According to r²SCAN, a N-on-C substitution (N$_{\mathrm{C}}$) (site 1 of 3) in Nb$_2$V$_2$C$_3$ [R3m, no. 160] (site fraction 1/12) has an energy of substitution of -1.17 eV.